crystal; space group; theory; result
Ca2Au3Zn; Pmm2; DFT (r2SCAN); "ε″ (interband, 3 eV) 6.9; ε″ (interband, 5 eV) 4.8"
CrRh5Ir2; I4/mmm; DFT (r2SCAN); "ε″ (interband, 0.5 eV) 139; ε″ (interband, 0.75 eV) 93; ε″ (interband, 1 eV) 75; ε″ (interband, 1.25 eV) 57; ε″ (interband, 1.5 eV) 54; ε″ (interband, 2 eV) 39"
Zr3GaCN; P-3m1; DFT (r2SCAN); "ε″ (interband, 0.5 eV) 57; ε″ (interband, 0.75 eV) 41; ε″ (interband, 1 eV) 36; ε″ (interband, 1.25 eV) 26; ε″ (interband, 1.5 eV) 24; ε″ (interband, 2 eV) 19"
ZrIrSi; Pnma; DFT (r2SCAN); "ε″ (interband, 3 eV) 15; ε″ (interband, 5 eV) 10"
MgTiPd2Ga2; P-3m1; DFT (r2SCAN); "ε″ (interband, 0.5 eV) 49; ε″ (interband, 0.75 eV) 16; ε″ (interband, 1 eV) 15; ε″ (interband, 1.25 eV) 15; ε″ (interband, 1.5 eV) 23; ε″ (interband, 2 eV) 20"
Zr2IrPd; P21/m; DFT (r2SCAN); "ε″ (interband, 3 eV) 16; ε″ (interband, 5 eV) 12"
HfNb2Ge; Cmcm; DFT (r2SCAN); "ε″ (interband, 0.5 eV) 82; ε″ (interband, 0.75 eV) 59; ε″ (interband, 1 eV) 43; ε″ (interband, 1.25 eV) 34; ε″ (interband, 1.5 eV) 34; ε″ (interband, 2 eV) 23"
La4IrTeS2; P2/m; r²SCAN+rVV10; "ε″ (interband, 0.5 eV) 29; ε″ (interband, 0.75 eV) 18; ε″ (interband, 1 eV) 9.1; ε″ (interband, 1.25 eV) 6.8; ε″ (interband, 1.5 eV) 6.0; ε″ (interband, 2 eV) 3.6"